Calculated properties

HBr on p(2×1)-O/W(110), 0.5 ML O in threefold hollows, molecularly adsorbed at 0.88 per nm² by r2SCAN+rVV10 (remark: at best metastable, as a reacted form is lower in r2SCAN+rVV10) => deformation energy of the substrate 0.04 eV, adsorbate distortion energy 0.00 eV, interaction energy of the strained adsorbate and surface in the distortion/interaction analysis -0.43 eV, E_ads,nl (nonlocal dispersion part of the adsorption energy) -0.21 eV, change in vibrational zero-point energy (ZPE) due to adsorption 0.04 eV, highest harmonic wavenumber of the adsorbate 2469 cm-1
atomic Cl adsorbed on TiN(111), with a full layer of F in the places of the next N, areal density of adsorbates: 1.08 nm⁻² by r2SCAN+rVV10 (remark: an idealized termination; a bond of the surface opens) => deformation energy of the substrate 2.50 eV, interaction energy of the strained adsorbate and surface in the distortion/interaction analysis -5.36 eV, E_ads,nl (nonlocal dispersion part of the adsorption energy) -0.23 eV, change in vibrational zero-point energy (ZPE) due to adsorption 0.04 eV, highest harmonic wavenumber of the adsorbate 336 cm-1
SiMe3Cl adsorbed on dried amorphous SiO2, with strained, exposed Si and 1.4 free OH per nm², molecularly adsorbed at 0.69 per nm² by r2SCAN+rVV10 (remark: one small patch, and a learned potential made the glass; the surface is metastable, as it has a lower form) => deformation energy of the substrate 0.04 eV, adsorbate distortion energy 0.03 eV, interaction energy of the strained adsorbate and surface in the distortion/interaction analysis -0.76 eV, E_ads,nl (nonlocal dispersion part of the adsorption energy) -0.40 eV
single F atom on clean rutile-phase SnO2(110), areal density of adsorbates: 0.78 nm⁻² by r2SCAN+rVV10 (remark: the gap nearly closes, so it's sensitive to the cell and method) => deformation energy of the substrate 0.77 eV, interaction energy of the strained adsorbate and surface in the distortion/interaction analysis -3.37 eV, E_ads,nl (nonlocal dispersion part of the adsorption energy) -0.09 eV, change in vibrational zero-point energy (ZPE) due to adsorption 0.05 eV, highest harmonic wavenumber of the adsorbate 602 cm-1
HfI4 on F- and NH-terminated β-Si3N4(0001) (6.0 and 6.0 per nm², respectively), molecularly adsorbed at 0.67 per nm² by r2SCAN+rVV10 => deformation energy of the substrate 0.01 eV, adsorbate distortion energy 0.03 eV, interaction energy of the strained adsorbate and surface in the distortion/interaction analysis -0.62 eV, E_ads,nl (nonlocal dispersion part of the adsorption energy) -0.46 eV, change in vibrational zero-point energy (ZPE) due to adsorption 0.01 eV, highest harmonic wavenumber of the adsorbate 219 cm-1
EtOH adsorbed on bare Si0.5Ge0.5(100), with buckled dimers (p(2×2)), molecularly adsorbed at 0.82 per nm² by r2SCAN+rVV10 (remark: one random arrangement of the alloy) => deformation energy of the substrate 0.18 eV, adsorbate distortion energy 0.08 eV, interaction energy of the strained adsorbate and surface in the distortion/interaction analysis -1.55 eV, E_ads,nl (nonlocal dispersion part of the adsorption energy) -0.24 eV
Co(CO)3(NO) adsorbed on the clean, buckled-dimer Si(100)-p(2×2) surface, molecularly adsorbed at 0.85 per nm² by r2SCAN+rVV10 => deformation energy of the substrate 1.71 eV, adsorbate distortion energy 4.24 eV, interaction energy of the strained adsorbate and surface in the distortion/interaction analysis -8.48 eV, E_ads,nl (nonlocal dispersion part of the adsorption energy) -0.41 eV
Sn(NMe2)4 adsorbed on fluorinated monoclinic HfO2(001), with 7.6 bridging F per nm², molecularly adsorbed at 0.95 per nm² by r2SCAN+rVV10 (remark: one of several forms of this termination; the surface is metastable, as it has a lower form) => deformation energy of the substrate 1.21 eV, adsorbate distortion energy 1.69 eV, interaction energy of the strained adsorbate and surface in the distortion/interaction analysis -5.98 eV, E_ads,nl (nonlocal dispersion part of the adsorption energy) -1.13 eV